Crystal; Space group; Case; Method; Remark; Result
β-Si3N4(0001) with 6.0 NH2 and 6.0 NH per nm²; -; "reaction N-Zr(C5H5)(NMe2)2* + NH3 → N-Zr(C5H5)(NH2)(NMe2)* + HNMe2 (co-reactant's ligand exchange; following N-H* + ZrCp(NMe2)3 → N-Zr(C5H5)(NMe2)2* + HNMe2; the grafted Zr is bonded to one NH of the surface), 1.50 nm² cell"; ωB97M-V//r²SCAN+rVV10; not checked against measurements; "E_ads before reaction (negative = bound) -0.38 eV; reaction energy after desorption of the gaseous product, relative to the separated reactants 0.15 eV; overall reaction energy at the best site found, separated reactants to separated products -0.07 eV; product-complex energy relative to the separated reactants (products adsorbed, not yet desorbed) -0.02 eV; energy cost of desorbing the gaseous product from the surface 0.17 eV"
Mo; Im-3m; step edge parallel to [-111] between (211) terraces, unreconstructed, one layer high, from the vicinal (523) surface with terraces 11.1 Å wide; LDA on rescaled PBEsol geometries; the same calculation in r2SCAN+rVV10 missed its lab check; "E_step per period along the step 184 meV; ledge energy per unit length 68.4 meV/Å"
α-quartz SiO2; P3_221; Cu replacing Si, net spin 4 μB at charge +1 and 3 μB at charge 0; HSE06; the same atoms are lower as another defect; "ΔQ (+1/0) 3.65 amu^½ Å; maximum atomic displacement between charge states +1 and 0 0.28 angstrom"
zinc blende AlN with Zr on 12.5% of the cation sites and compensating vacancies on 4.17% of the cation sites; -; stress-free, one quasi-random Al40Zr6N48 cell; HSE06 on r²SCAN+rVV10 geometries; this method missed its lab check; calculated band gap (counting any defect levels) 2.75 eV
solid Ru(C4H6)(CO)3 (C4H6 has SMILES C=CC=C); -; molecular crystal, space group Pnma, 4 formula units per primitive cell, hypothetical packing copied from the Fe analogue; PBE0-D4//rev-vdW-DF2; "the same calculation in rev-vdW-DF2 missed its lab check on differences between like compounds; melting and decomposition are ignored; this method overstates metal-organics' vapor pressures, on average over tenfold"; "log10(p_vap/Pa) at -50 °C 0.8; log10(p_vap/Pa) at 0 °C 3.4; log10(p_vap/Pa) at 25 °C 4.3; log10(p_vap/Pa) at 50 °C 5.1; sublimation point at 1 Torr 246 K"
F-doped amorphous Ga-Zn-O (one F_O, Ga:Zn = 2:1); -; at an O site originally bonded to Ga at 1.82 Å, Ga at 1.84 Å, Zn at 1.95 Å; HSE06 (relaxed in HSE06); "a learned potential made the glass; not checked against measurements; one site in one model; includes a lasting rearrangement of the glass"; "incorporation energy of ½F2 into the O vacancy (initial charge 0, final charge +1, Fermi energy at the CBM, negative if exothermic) -3.96 eV; incorporation energy of ½F2 into the O vacancy (initial charge +2, final charge +1, Fermi energy at the CBM, negative if exothermic) -5.17 eV"
[PbF4(H2O)]²⁻(aq); -; square pyramidal, singlet; B3LYP-D4/C-PCM with 12 explicit outer waters; -; "⟨d(Pb–F)⟩ 2.395 angstrom; average Pb–O distance to the coordinated water molecules 2.920 angstrom; number of hydrogen bonds accepted from the solute by outer-shell water molecules 2; number of hydrogen bonds accepted from outer-sphere water molecules 8"
isolated Zn⁰–Kr⁰ atom pair; -; lowest electronic state found; scalar-relativistic r²SCAN; -; "HOMO level at 1.2 Å separation -3.66 eV; HOMO level at 1.3 Å separation -3.70 eV; HOMO level at 1.4 Å separation -3.75 eV; HOMO level at 1.5 Å separation -3.81 eV; HOMO level at 1.6 Å separation -3.88 eV; HOMO level at 1.8 Å separation -4.11 eV"
Al2O3(0001) (α phase, hydroxylated, terminal OH: 5.1 nm⁻², bridging OH: 5.1 nm⁻²); -; "surface Al atom (bonded to 4 O; 1.7 Å below the surface's top heavy atom; one of 7 alike)"; r²SCAN ΔSCF on r²SCAN+rVV10 geometries; its calibration, in a metal, may not carry over; binding energy E_b of the aluminum 2p3/2 level with respect to the vacuum level on a scale anchored to one measured peak 79.44 eV
clean GaN(0001)-(2×2) surface with Ga adatoms; -; "reaction GaCl3(g) → GaCl2* + Cl* (dissociative adsorption; GaCl2 goes to the Ga adatom and Cl to the Ga rest atom) at an adatom and the nearest rest atom (bare Ga and bare Ga), 1.05 nm² cell"; rev-vdW-DF2//r²SCAN+rVV10; "r2SCAN+rVV10 missed its lab check on barriers; the saddle may be that of another motion"; "forward reaction barrier from the adsorbed state 0.43 eV; E_TS relative to separated reactants -2.49 eV; reverse barrier 0.92 eV"
the gas-phase dissociation AlCl2(NMe3) → AlCl2 + NMe3; -; -; B2GP-PLYP-D3(BJ)//ωB97X-D3(BJ); not checked against measurements; bond dissociation energy at 0 K 1.43 eV
In-Zn-O in the amorphous phase (In:Zn at. ratio 1:5); -; "O atom (bonded to 4 Zn; 3.47 Å from the defect) at an O vacancy (charge +2; the missing O was bonded to 4 Zn; nearest metals Zn at 2.0 Å, Zn at 2.4 Å, Zn at 2.4 Å, Zn at 2.5 Å and Zn at 3.2 Å)"; HSE06 on r²SCAN geometries; "such values missed their lab check; a learned potential made the glass; includes a lasting rearrangement of the glass"; nuclear quadrupole coupling constant C_Q of ¹⁷O 1.89 MHz
gaseous SnH2(PMe3)⁺; -; doublet, cation of: dihydrido(trimethylphosphine)tin; ωB97X-D3(BJ); -; zero-point energy E_ZP 3.490 eV
a free-standing (110) film of 8 cation layers cut from monoclinic (P21/c) ZrO2; -; with 5 H2O taken up on each face per 39 Å² cell; r²SCAN+rVV10; not checked against measurements; "surface excess stress parallel to the cell edge of length 5.29 Å (positive values indicate tension) 0.38 N/m; surface stress σ_s perpendicular to the 5.29 Å cell vector (negative if compressive) 0.24 N/m; magnitude of the surface stress f_xy (x along the 5.29 Å cell edge) 0.55 N/m"
Ca-substituted perovskite SrHfO3 (2 Ca on Sr sites per 8 formula units); -; one quasi-random cell, stress-free, space group P21/m, pseudocubic axes a ≤ b ≤ c, single domain at 0 K and fixed strain; LDA; the same calculation in r2SCAN+rVV10 missed its lab check; "average total (electronic + ionic) dielectric constant 28.1; static dielectric constant along a 31.3; ε_b(0) 28.2; static relative permittivity along the c axis 24.8"
trisilylamine adsorbed on bare MgO(100); -; coverage 0.71 per nm², intact; ωB97M-V//r²SCAN+rVV10; "not checked against measurements; at best metastable, as a reacted form is lower in r2SCAN+rVV10"; adsorption energy E_ads (negative = exothermic) -1.23 eV
single N-for-Al substitution 2.1 Å under the mixed Al–Ni termination of NiAl(110); -; N relaxes off the site; rev-vdW-DF2; "this method missed its lab check on pure metals; metastable, as the impurity lies lower away from the site"; "energy change on replacing one aluminum atom with nitrogen drawn from gaseous NH3 less 3/2 H2, the removed atom going to solid aluminum 3.63 eV; ΔE_seg (this site minus the equivalent site at 4.2 Å depth) -0.54 eV"
the aqueous oxidation of the Si-H bond of Si(SiH3)2(OH)-H (a cluster model of silicon) by HO2⁻; -; 3 further explicit waters, etchant at 1 mol/L, multistep oxidation; ωB97M-V/SMD//B3LYP-D4; this method missed its lab check; "free energy of activation ΔG_act (25 °C, max. rise from reactants or any prior minimum) 62.1 kJ mol⁻¹; per-bond log10 TST rate (rate in s⁻¹) for 1 M etchant at T = 25 °C 1.9; base-10 logarithm of the second-order rate constant per bond in L/(mol·s) from the Eyring equation at 25 °C and infinite dilution 4.2"
electron-induced dipolar dissociation of gaseous ZrOBr2 into O⁻ and ZrBr2⁺; -; -; CCSD(T)//ωB97X-D3(BJ); not checked against measurements; 0 K thermochemical limit for the reaction 13.51 eV
bixbyite In2O3; -; Zn replacing In, charge +1, spin 1, on the In site with 6 O at a mean 2.19 Å, about C2 symmetry, nucleus: In with 6 O at 2.13 to 2.29 Å, 4.79 Å from the atom with the most spin, mean of 2 alike; DD-PBE0 on HSE06 geometries; a lower, rearranged state exists; Voronoi atomic spin population ρ 0.000 electrons
interstitial Zn in a-SiCN:H with 21 at.% H; -; charge 0, mean over cells; HSE06 on r²SCAN geometries; "not checked against measurements; the glass is a bond-switching model; the guest binds to a flaw of the glass in some cells; may be too low, as a lower state was found; an electronic state is unsure; a lower path may be missing"; E_m (10 Å, from lowest-energy site) 3.25 eV
bilayer of a-HfO2 on top of a-SiO2; -; "Hf atom (bonded to 5 O at 1.94 to 2.15 Å; 2.2 Å from the defect's centre; 0.8 Å into the amorphous HfO2 from the interface) at an O vacancy (charge +1; spin moment 1 μB; 2.7 Å into the amorphous HfO2 from the interface) in a stack"; PBEsol ΔSCF on HSE06 geometries; "atoms' shifts narrowly missed their lab check; one small model of the interface; the mean of any spin-split line; includes a wider rearrangement of the stack; includes a move of the unpaired electrons, which photoemission may not show; the frozen core made Hf's shifts 21% too large in test molecules"; Hf 4f core-electron binding energy shift (ΔCEBE), zeroed at the interior average of the amorphous HfO2 film without the defect -0.14 eV
intermediate in the gas-phase ligand-exchange reaction Nb(CH3)3Cl2 + AlH3 → NbH(CH3)3Cl + AlH2Cl; -; singlet, with both the old and the new bonds; ωB97X-D3(BJ); -; "S − ΣS(free reactants) at 298 K, 1 bar -159.3 J/(mol K); length of the additional Nb-Al bond between the two reactants 3.10 angstrom; bond order (Mayer) of the additional Nb···Al bonding interaction between the reactants 0.24; overall charge on the first reactant's atoms by Hirshfeld (stockholder) partitioning 0.10 e"
α-PbO2-type TiO2 supercell (8 formula units) containing 1 Er_Ti and 1 F_O substitutional defects; -; lowest arrangement found, stress-free, space group P1; r²SCAN+rVV10; "not checked against measurements; the α-PbO2-type cell's phonons weren't tested"; "smallest unit-cell parameter 4.638 angstrom; second-largest lattice parameter 4.957 angstrom; length of the longest unit-cell vector 5.522 angstrom; V_f.u. 31.73 Å³; maximum ionic displacement relative to the ideal sites 0.33 angstrom"
AlCl2I* dissociation to AlClI* + Cl* on the IrAl(110) surface exposing both Al and Ir; -; -; rev-vdW-DF2; "this method missed its lab check; the saddle has no imaginary mode on a rigid slab; the saddle is mainly another motion than the bond's breaking"; "transition-state energy relative to the adsorbed reactant 0.43 eV; apparent activation barrier, referenced to the gas-phase reactant -2.28 eV"
Ru(EtCp)2 adsorbed on a free monolayer of WSe2; -; coverage 0.66 per nm², intact; r²SCAN+rVV10; -; "Bader charge on the adsorbate (net, positive for electron loss) -0.03 e; E_vac(after adsorption) − E_vac(before adsorption) -0.05 eV"
pseudomorphic Au on W(100); -; -; RPBE; the same calculation in r2SCAN+rVV10 missed its lab check on wetting; "ΔE per atom for adding monolayer 1 from unstrained bulk metal (< 0 for wetting) -0.99 eV; differential formation energy per atom of monolayer 2 (reference: unstrained bulk metal) -0.06 eV; differential formation energy per atom of monolayer 3 (reference: unstrained bulk metal) 0.03 eV; change in surface free energy from the first ML at 0 K, with the metal chemical potential set to the bulk metal -1.55 J/m2; cohesive energy per atom of the first monolayer on the substrate, including film–substrate bonding, vs. free atoms (positive = bound) 3.45 eV; energy per atom for the first ML to go subsurface, under the outermost substrate layer 2.90 eV"
amorphous In-Ga-Zn oxide (In:Ga:Zn = 3:1:2); -; O atom (bonded to 2 In and 1 Ga at 1.84 to 2.16 Å), defect-free, quenched sample 4; r²SCAN with semicore states; "such values missed their lab check; a learned potential made the glass"; nuclear quadrupole coupling constant C_Q of ¹⁷O 6.13 MHz
reaction of adsorbed SiN(CH3)2 with adsorbed H to give adsorbed HN(CH3)2 and adsorbed Si on the (111) surface of NiSi terminated by both Ni and Si; -; -; optB88-vdW//rev-vdW-DF2; not checked against measurements; ΔE_r (each adsorbed species calculated separately) -0.05 eV
V3Zn2N; P4_132; r2SCAN structure; HSE06 + Boltzmann transport with a constant mean free path; "the same calculation in r2SCAN missed its lab check; this method found a gap on its coarse mesh, which may be false"; "295 K Hall concentration (unsigned, from the mean Hall coefficient) 0.190 ×10²² cm⁻³; Hall-effect mobility at 295 K per nm of carrier mean free path 6.23 cm²/Vs"
an isolated pair of neutral Si and Cd atoms; -; lowest electronic state found, relative to the separate atoms; scalar-relativistic r²SCAN; not checked against measurements; "interatomic potential at 0.2 Å 11873.3 eV; interatomic potential at 0.25 Å 7301.0 eV; interatomic potential at 0.3 Å 4842.9 eV; interatomic potential at 0.35 Å 3373.6 eV; interatomic potential at 0.4 Å 2377.7 eV; interatomic potential at 0.45 Å 1704.8 eV"
gas-phase ion-pair formation e⁻ + SnMe(NMe2)2 → SnMe(NMe2)⁺ + NMe2⁻ + e⁻; -; -; r²SCAN-D4//ωB97X-D3(BJ); not checked against measurements; 0 K thermochemical limit for the reaction 7.95 eV